Calculated properties

Within MACE-MPA-0 (machine-learned potential), BaLiOH (P4/nmm, #129) is found to have a VRH shear modulus G of 26.30 GPa, a Young's modulus E in the Hill approximation of 67.43 GPa, a c11 of 82.25 GPa, a c12 of 48.33 GPa, a c13 of 21.72 GPa and a c33 of 115.9 GPa.

In₂Al₂AsBi₃ (P-4m2, #115) was studied in r2SCAN meta-GGA, where its VRH shear modulus G equals 21.55 GPa, its Young's modulus E in the Hill approximation equals 55.70 GPa, its c11 equals 76.19 GPa, its c12 equals 24.58 GPa, its c13 equals 34.08 GPa and its c33 equals 64.62 GPa.

Within PET-OMat-S (machine-learned potential), CuAgCoTi (P4mm, #99) is found to have a VRH shear modulus G of 36.32 GPa, a Young's modulus E in the Hill approximation of 99.42 GPa, a c11 of 155.9 GPa, a c12 of 132.3 GPa, a c13 of 112.3 GPa and a c33 of 130.4 GPa.

Within MACE-MPA-0 (machine-learned potential), SrBaRbO₆I (R3, #146) is found to have a VRH shear modulus G of 19.69 GPa, a Young's modulus E in the Hill approximation of 51.61 GPa, a c11 of 69.16 GPa, a c12 of 18.97 GPa, a c13 of 37.87 GPa and a c33 of 97.56 GPa.

BiCs₂OF₅ (I4mm, #107) was studied in GGA-PBEsol, where its VRH shear modulus G equals 4.57 GPa, its Young's modulus E in the Hill approximation equals 12.11 GPa, its c11 equals 18.78 GPa, its c12 equals 9.08 GPa and its c13 equals 8.09 GPa.

Within PET-OMat-S (machine-learned potential), Cu₄PdNb (F-43m, #216) is found to have a VRH shear modulus G of 73.68 GPa, a Young's modulus E in the Hill approximation of 192.1 GPa, a c11 of 258.5 GPa, a c12 of 114.9 GPa, a c44 of 74.94 GPa and a ν_VRH of 0.303.

AgAlTe₂ (silver aluminium telluride) (P-4m2, #115) was studied in PET-OMat-S (machine-learned potential), where its VRH shear modulus G equals 15.77 GPa, its Young's modulus E in the Hill approximation equals 42.11 GPa, its c11 equals 69.21 GPa, its c12 equals 22.55 GPa, its c13 equals 35.44 GPa and its c33 equals 58.93 GPa.

Pb₄SrSe₅ (Immm, #71) was studied in PET-MAD-S 1.6 (machine-learned potential), where its VRH shear modulus G equals 24.97 GPa, its Young's modulus E in the Hill approximation equals 63.95 GPa, its ν_VRH equals 0.280, its longitudinal acoustic velocity (polycrystalline average) equals 3.346 km s⁻¹, its v_t (polycrystal) equals 1.849 km s⁻¹ and its θ_D from elastic constants equals 197.8 K.

Within rVV10, SnBr₂I₂ (C2/c, #15) is found to have a VRH shear modulus G of 5.23 GPa, a Young's modulus E in the Hill approximation of 13.51 GPa and a ν_VRH of 0.292.

Within PET-MAD-S 1.6 (machine-learned potential), CsZnTlCl4 (I4mm) is found to have a VRH shear modulus G of 6.44 GPa, a Young's modulus E in the Hill approximation of 17.06 GPa, a c11 of 33.45 GPa, a c12 of 7.58 GPa, a c13 of 8.89 GPa and a c33 of 28.62 GPa.

ScK₂RbBr₆ (R3, #146) was studied in MACE-MPA-0 (machine-learned potential), where its VRH shear modulus G equals 4.63 GPa, its Young's modulus E in the Hill approximation equals 12.29 GPa, its c11 equals 19.39 GPa, its c12 equals 10.54 GPa, its c13 equals 8.60 GPa and its c33 equals 14.33 GPa.

Within SevenNet-0 (machine-learned potential), CdMg₂TeSe₂ (Cc, #9) is found to have a VRH shear modulus G of 14.04 GPa, a Young's modulus E in the Hill approximation of 37.70 GPa, a Γ-point frequency of the computational cell's topmost phonon branch of 259.4 cm^-1, an enthalpy of mixing ΔH_mix from the Cc end members Mg₂CdTe₃ and Mg₂CdSe₃ of 13.50 meV/atom, a ν_VRH of 0.343 and a longitudinal acoustic velocity (polycrystalline average) of 3.775 km s⁻¹.